[r²SCAN+rVV10] Fm-3m Ir(110) on Pmmm KAuO2(001), fit 4: shortest distance across the interface = 3.12 Å, potential step due to the interface dipole = 3.22 eV
[r²SCAN+rVV10 with HSE06 band edges] LiCoO2(0001) [R-3m]/MoSe2(0001) [P6_3/mmc]: band offset VBM(LiCoO2) − VBM(MoSe2) = -0.583 eV, band offset CBM(LiCoO2) − CBM(MoSe2) = 2.27 eV
[r²SCAN] Eu3InO (space group Pm-3m): average volume per atom = 25.6 Å3/atom
[r²SCAN+rVV10] Pd3Sn(100) [Pm-3m] grown on InGaSb2(001) [P-4m2] [zincblende (100)]: shortest distance across the interface = 2.49 Å, potential step due to the interface dipole = 0.629 eV
[r²SCAN+rVV10 with HSE06 band edges] KAgO(110) [I4/mmm]/In2Se3(10-10) [P6_1]: band offset VBM(KAgO) − VBM(In2Se3) = -0.0749 eV, band offset CBM(KAgO) − CBM(In2Se3) = 1.02 eV
[r²SCAN+rVV10 with HSE06 band edges] LaInO3(001) [Pnma]/BaZrO3(110) [Pm-3m]: band offset VBM(LaInO3) − VBM(BaZrO3) = 0.476 eV, band offset CBM(LaInO3) − CBM(BaZrO3) = 0.146 eV
[r²SCAN+rVV10 with HSE06 band edges] bilayer with In2Se3-oct on top of MoS2: band offset CBM(In2Se3-oct) − CBM(MoS2) = -1.14 eV
[r²SCAN+rVV10] Au(110) [Fm-3m] grown on LiO(10-10) [P6_3/mmc] (remark: this method failed a lab check: work of separation): ideal work of separation = 0.494 J m-2
[r²SCAN+rVV10 with HSE06 band edges] RbMnF3(111) [Pm-3m]/MoSe2(0001) [P6_3/mmc]: band offset VBM(RbMnF3) − VBM(MoSe2) = -1.88 eV, band offset CBM(RbMnF3) − CBM(MoSe2) = 2.21 eV
[r²SCAN+rVV10] Sn(110) [I4_1/amd] grown on Ti3AlC2(0001) [P6_3/mmc], fit 2: ideal work of separation = 3.21 J m-2, shortest distance across the interface = 2.82 Å, contact potential difference = -0.343 eV
[r²SCAN+rVV10 with HSE06 band edges] C2/m Gd3BiO3(100) on P31c Si3N4(10-10) (remark: 4f levels left out): band offset VBM(Gd3BiO3) − VBM(Si3N4) = 3.66 eV, band offset CBM(Gd3BiO3) − CBM(Si3N4) = -1.86 eV
[r²SCAN+rVV10 with HSE06 band edges] ZnSe(100) [F-43m]/LaAsTe(001) [Pnma]: band offset VBM(ZnSe) − VBM(LaAsTe) = -0.819 eV, band offset CBM(ZnSe) − CBM(LaAsTe) = 1.07 eV
[r²SCAN+rVV10] 1L PtSe2/ZrSiS interface: work per unit area to rigidly separate the interface = 0.311 J m-2, interlayer spacing at the contact = 3.14 Å, contact work function = 4.88 eV, vacuum-level shift ΔE_vac upon sheet adsorption = 0.0974 eV
[r²SCAN+rVV10 with HSE06 band edges] ZnS(10-10) [P6_3mc]/AlAs(110) [F-43m]: band offset VBM(ZnS) − VBM(AlAs) = -0.651 eV, band offset CBM(ZnS) − CBM(AlAs) = 0.810 eV
[r²SCAN] Mn2Fe3Al3 (space group Immm): bulk modulus B = 118 GPa
[r²SCAN] Na on top of Cd2SeTe(110): interfacial energy = -3.20 J m-2
[r²SCAN+rVV10] Sc3PbN (space group Pm-3m): adhesion energy per unit area on MgO(001) at the r²SCAN+rVV10 level = 2.26 J m-2
[r²SCAN+rVV10] Hf(0001) [P6_3/mmc] grown on Th3N4(0001) [R-3m]: shortest distance across the interface = 2.14 Å, potential step due to the interface dipole = 1.37 eV
[r²SCAN+rVV10 with HSE06 band edges] CuAl2(101) [I4/mcm]/K2HgO2(001) [I4/mmm] stack, fit 2 (remark: this method failed a lab check: a barrier's change between two metals on one substrate): n-type Schottky barrier height = 1.80 eV, p-type Schottky barrier height = 1.48 eV
[r²SCAN+rVV10] TaNi2(110) [I4/mmm] grown on Pt2Si(112) [I4/mmm]: ideal work of separation = 3.87 J m-2, shortest distance across the interface = 2.42 Å, contact potential difference = -0.534 eV
[r²SCAN] Ba4Cu2Sc2O9 (space group Fmmm): bulk modulus B = 103 GPa
[r²SCAN+rVV10 with HSE06 band edges] RbHoO2(10-14) [R-3m]/Al2O3(11-23) [R-3c] (remark: 4f levels left out): band offset VBM(RbHoO2) − VBM(Al2O3) = 0.530 eV, band offset CBM(RbHoO2) − CBM(Al2O3) = -2.60 eV
[r²SCAN+rVV10] P63/mmc Ru(0001) on Fm-3m Co2MnSi(111): ideal work of separation = 4.50 J m-2, shortest distance across the interface = 2.30 Å, contact potential difference = 0.0721 eV
[r²SCAN+rVV10] R-3m PdCoO2(01-12) on P-4m2 InGaAs2(100) [zincblende (110)] (remark: this method failed a lab check: work of separation): ideal work of separation = 1.36 J m-2
[r²SCAN+rVV10 with HSE06 band edges] ScNi2(100) [Fd-3m]/CdCN2(01-12) [R-3m] stack (remark: this method failed a lab check: a barrier's change between two metals on one substrate): n-type Schottky barrier height = 1.76 eV, p-type Schottky barrier height = 1.84 eV
[r²SCAN+rVV10 with HSE06 band edges] CdSe(10-10) [P6_3mc]/ZrO2(111) [Fm-3m]: band offset VBM(CdSe) − VBM(ZrO2) = 2.37 eV, band offset CBM(CdSe) − CBM(ZrO2) = -1.16 eV
[r²SCAN+rVV10] Cmcm LaRh(010) on F-43m CdS(110): shortest distance across the interface = 2.76 Å, potential step due to the interface dipole = -2.22 eV
[r²SCAN+rVV10] HgIn(01-12) [R-3m] grown on NdB6(111) [Pm-3m]: ideal work of separation = 0.942 J m-2, shortest distance across the interface = 2.42 Å, contact potential difference = -0.0403 eV
[r²SCAN] CuGePSe (space group Pca2_1), partner: MgO(001): r2SCAN-calculated adhesion work W_adh at the interface with MgO(001) = 0.13 J m-2
[HSE06 + SOC] In0.25Ga0.75As/Al0.75Ga0.25As0.75Sb0.25 on GaAs(001): band offset CBM(Al0.75Ga0.25As0.75Sb0.25) − CBM(In0.25Ga0.75As) = 0.418 eV, band offset VBM(In0.25Ga0.75As) − VBM(Al0.75Ga0.25As0.75Sb0.25) = 0.0679 eV, calculated energy gap of In0.25Ga0.75As = 0.950 eV, calculated energy gap of Al0.75Ga0.25As0.75Sb0.25 = 1.44 eV
[r²SCAN+rVV10] Hf3Al3C5(0001) [P6_3/mmc] grown on PtSb(10-10) [P6_3/mmc]: ideal work of separation = 2.28 J m-2, shortest distance across the interface = 2.49 Å, contact potential difference = -0.955 eV
[r²SCAN+rVV10] Bi2Al4O9(100) [Pbam] grown on WSe2(0001) [P6_3/mmc]: ideal work of separation = 0.151 J m-2, shortest distance across the interface = 3.50 Å, potential step due to the interface dipole = 0.0899 eV